interstitial hydrogen near the Al2O3/Si(001) heterointerface, 0.2 Å into the amorphous Al2O3 from interface 1, the upper (001) face of Si against Al2O3, bonded to 1 O at charge +1, bonded to 1 Si at charge -1, Fermi level at the VBM of Si, against H2 molecules | r²SCAN (remark: one site in one model; its rebonding leaves an atom further out short of a bond; not checked against measurements) | E_f (q = 0) 0.57 eV
Si–O bond cleavage in water of the SiON model cluster Si(NH2)2(OH)–OSiH3 by F⁻ accompanied by NH4⁺, extra explicit H2O: 3, etchant: 1 mol/L, preassociated, mechanism: associative | ωB97M-V/SMD//B3LYP-D4 (remark: this method missed its lab check; the change with temperature is unreliable; probably overstates the barrier, as another protonated group would leave first) | Gibbs free energy barrier at 80 °C (largest rise from the reactants or any preceding minimum, including off-path minima) 72.6 kJ/mol | log10 k (Eyring, per bond, k in s⁻¹, 80 °C, 1 M preassociated etchant) 2.1
reaction Ni(iPr-dad)2* → Ni(iPr-dad)* + iPr-dad* on Al/Ni-terminated NiAl(110) precovered with 21.9 Ni per nm², 1.64 nm² cell, iPr-dad: 1,4-diisopropyl-1,4-diazabutadiene | rev-vdW-DF2 (remark: the barrier may be far too high, as the path may not begin at the reactant's lowest pose; the program warned about an electronic state; DFT didn't follow the whole path) | Ni–N distance in the transition state, breaking bond 2.67 angstrom | ν‡ (magnitude of the imaginary frequency, fixed slab) 39 cm^-1 | net Bader charge on the adsorbate in the activated complex -0.21 e | ZPE correction to the forward barrier -0.02 eV
alpha-CaF2, H interstitial defect, μ_tot(q = 0) = 1 μB, μ_tot(q = -1) = 0 μB | HSE (remark: one charge is never the lowest (negative U); such energies were too low in their lab check) | vertical emission energy for radiative capture of an electron by the defect in charge state 0 1.64 eV | vertical optical ionization energy, electron to the conduction band, initial charge state -1 5.89 eV | photon energy of vertical emission on hole capture at charge -1, if radiative 3.55 eV | E_opt (vertical), hole photoionization to the valence band from charge 0 7.81 eV
RhSi in No. 62, Y substitutional on Si | optB86b-vdW on r²SCAN geometries (remark: not checked against measurements) | dissolution energy of Y with elemental bulk Y and Si as reference states 1.72 eV
gas-phase allyl–chloride exchange CpMo(CO)2(allyl) + Al(CH3)2Cl → CpMo(CO)2Cl + Al(CH2CHCH2)(CH3)2 | ωB97X-D3(BJ) | ΔSr(T = 298 K, P = 1 bar) 26.9 J/(mol K) | ZPE contribution to the enthalpy of reaction -5.9 kJ/mol
clean rhodium (111) surface, ordered monolayer of the phosphonic acid C6H2F5O3P (R-PO(OH)2 → RPO3H* + ½ H2, R = pentafluorophenyl) | rev-vdW-DF2 (remark: not checked against measurements; a small difference, which magnifies errors) | ΔE per added molecule (2.68 → 3.22 molecules/nm², ΔE < 0 favorable) -2.3 eV | ΔE per added molecule (3.22 → 4.02 molecules/nm², ΔE < 0 favorable) -2.5 eV
one H atom on free-standing monolayer h-BN with a six-atom hole (one ring) whose 6 rim atoms each carry one H, at the transition state for passing through | HSE06-D3(BJ) on r²SCAN+rVV10 geometries (remark: a lower path may be missing; changing places with one of the sheet's atoms may be far easier; changing places with one of the sheet's atoms is probably far easier) | net spin moment 1 Bohr magnetons | calculated Γ–Γ electronic gap with 72 membrane atoms per supercell 3.79 eV
pristine GaAs (110) facet, F atom (bonded to Ga of the surface; one of 2 alike) of reacted SF6 (split into F3S (with no bond to the surface) and 3 × F (on Ga)), 0.74 nm⁻² coverage | r²SCAN ΔSCF on r²SCAN+rVV10 geometries (remark: not checked against measurements; other products may be lower) | ΔBE(F 1s) vs. F bonded to S in SF6(g) -5.42 eV | initial-state contribution to the F 1s core-level shift relative to F bonded to S in gas-phase SF6 -2.24 eV | screening contribution to the F 1s binding energy shift with respect to F bound to S in gaseous SF6 -3.18 eV
SiCl4* on Si-terminated tetragonal WSi2(112) with W* preadsorbed at 18.5 nm⁻², slab area 1.24 × 10⁻¹⁴ cm² per cell | optB88-vdW//rev-vdW-DF2 (remark: the same calculation in rev-vdW-DF2 missed its lab check on clean surfaces; an adsorbed state may be short-lived; it may split as it lands; the layer is metastable; it binds differently on the clean surface) | change in adsorbate binding energy from the clean surface (positive = weakened, negative = strengthened) -0.89 eV
gaseous TaCl3(OiPr)2, name: trichlorodiisopropoxotantalum | binary-encounter-Bethe (BEB) theory on Hartree-Fock orbitals with an ωB97M-V threshold (remark: not checked against measurements) | Maxwellian-averaged ionization rate coefficient at an electron temperature of 2 eV 3.6e-16 m³/s | Maxwellian-averaged ionization rate coefficient at an electron temperature of 3 eV 3.9e-15 m³/s | Maxwellian-averaged ionization rate coefficient at an electron temperature of 5 eV 3.1e-14 m³/s | Maxwellian-averaged ionization rate coefficient at an electron temperature of 10 eV 1.9e-13 m³/s
amorphous In-Zn oxide (In:Zn = 1:1), O atom (bonded to 1 In and 3 Zn at 1.90 to 2.14 Å), defect-free, quenched sample 6 | LAK on r²SCAN geometries (remark: such values missed their lab check; a learned potential made the glass) | ¹⁷O QCC (C_Q) -1.53 MHz
the reaction SiH3SiH2SiH2* → SiH3SiH2* + SiH2* on Ni/Si-terminated NiSi(010) (axes b < a < c) | rev-vdW-DF2 (remark: this method missed its lab check; an adsorbate has partly split; the barrier may be far too high, as the path may not begin at the reactant's lowest pose) | reaction barrier measured from the adsorbed reactant 0.71 eV
the sixth transition state in the aqueous cleavage of the Ge-O bond of Ge(OH)3-OSiH3 (a cluster model of SiGe's oxide) by oxalic acid, 3 further explicit waters, etchant at 1 mol/L, associative path; at this point: H transfer | B3LYP-D4/C-PCM | Ge-O bond distance (bond to the leaving group) 2.075 angstrom | magnitude of the imaginary frequency ν‡ 424 cm^-1
gas-phase oxygen atom transfer reaction RhH(PF3)3 + N2O → RhH(O)(PF3)3 + N2 | ωB97X-D3(BJ) | Hirshfeld atomic charge on rhodium in reactant 1 -0.06 e | length of the reacting N–O bond in the second reactant 1.18 angstrom | Mayer bond order of the second reactant's reacting nitrogen–oxygen bond 1.74 | second reactant's Hirshfeld charge on the reaction-site nitrogen atom 0.22 e
Zn2SnO4 (P4122) with 6.25% Ti substitution for Zn (1.5×10²¹ cm⁻³), periodic supercell, dopant charge state q = 0, site next to 6 O, undoped r2SCAN cell parameters, site point group 2, SOC not included | TASK on r²SCAN geometries (remark: not checked against measurements) | host-core-aligned shift of the valence band maximum (VBM) with doping -0.097 eV | spectral weight retained by the valence band edge 87 % | projection of the VBM state onto Ti 0.2 % | VBM spin splitting (minority − majority) 0.002 eV | energy shift of the bottom of the conduction band on doping, with the cores of the host atoms lined up -0.051 eV | unfolded spectral weight of the conduction band minimum 95 %
indium zinc oxide (amorphous, 2 In per 1 Zn), O atom (bonded to 3 In; 3.43 Å from the defect) at an O vacancy holding one H (charge -1; as H on metal; the missing O was bonded to 2 In and 2 Zn; nearest metals Zn at 1.8 Å, In at 1.8 Å, Zn at 2.3 Å, In at 2.3 Å and Zn at 3.3 Å) | LAK on r²SCAN geometries (remark: such values missed their lab check; a learned potential made the glass; the structure isn't a minimum in HSE06; it may ionize in a larger cell; metals trap two of the electrons, and in HSE06 such forms are almost never as stable as charge +1) | ¹⁷O QCC (C_Q) 3.66 MHz
H-terminated Ge(111) (one H per surface Ge atom), etch step (*Ge)GeH(OH)2 → *GeH + Ge(OH)2(g) (Ge(OH)2 leaving), simulation box with 1.25 nm² in-plane area | rev-vdW-DF2//r²SCAN+rVV10 (remark: r2SCAN+rVV10 missed its lab check on barriers) | activation barrier 1.68 eV | backward activation energy Ea,b (adsorbed products as reference) 1.25 eV
hydroxylated monoclinic ZrO2(-111), with 2.3 terminal OH, 2.3 bridging OH and 2.3 H2O per nm², reaction O-H* + MoO2Cl2 → O-MoO2Cl* + HCl (first ligand exchange), simulation box cross-sectional area: 1.33 nm2 | HSE06-D3(BJ)//r²SCAN+rVV10 | calculated band gap of the thin slab before the reaction step (surface states included) 5.58 eV | position of the slab's highest filled level on the vacuum scale prior to the reaction step -7.37 eV | vacuum-aligned lowest empty level of the slab before the surface reaction -1.79 eV
monoclinic HfO2 in No. 14, complex formed by a N substitutional on O and a Cu interstitial defect, q = 0, 4-fold coordinated O site, host O–Hf bond lengths 2.14–2.25 Å | r²SCAN (remark: such values missed their lab check) | defect-induced change in the 1s binding energy of one oxygen atom 3.3 Å from the center of the defect (initial-state model, relative to the perfect crystal) -0.08 eV | defect-induced change in the 1s binding energy of one oxygen atom 3.4 Å from the center of the defect (initial-state model, relative to the perfect crystal) 0.04 eV | defect-induced change in the 1s binding energy of one oxygen atom 3.5 Å from the center of the defect (initial-state model, relative to the perfect crystal) 0.06 eV | defect-induced change in the 1s binding energy of one oxygen atom 5.3 Å from the center of the defect (initial-state model, relative to the perfect crystal) 0.15 eV
C_O near the a-SiO2/a-InGaZnO4 interface, distance from interface 1 into the amorphous InGaZnO4: 5.4 Å | TASK (remark: one site in one model; the glass itself may hold the carrier; includes a wider rearrangement of the stack; an unsure charge correction; its depth differs with its charge; the same calculation in HSE06 missed its lab check) | E(+4/+2) − EV, with EV of amorphous InGaZnO4 1.99 eV
WO3 in No. 14, Mn interstitial defect | r²SCAN (remark: a lower state may be missing; this charge state isn't settled) | local magnetic moment on the Mn atom in charge state +7, within its PAW sphere 1.80 Bohr magnetons
Si-H oxidation step for SiGe in aqueous PAA (peracetic acid) modeled with the SiH(GeH3)2-H cluster, single-step oxidation in 1 M etchant, 3 extra water molecules treated explicitly | ωB97M-V/SMD//B3LYP-D4 (remark: this method missed its lab check) | electronic energy of the transition state relative to the separated reactants (Si-O forms, H-O forms, Si-H breaks, O-O breaks and H transfer) 98.7 kJ/mol
cubic BAs, Bi substitutional on B | r²SCAN | number of unpaired electrons in the +2 charge state 0.0 | number of unpaired electrons in the +1 charge state 1 | number of unpaired electrons in the 0 charge state 0.0 | local magnetic moment on the Bi atom in charge state +1, within its PAW sphere 0.01 Bohr magnetons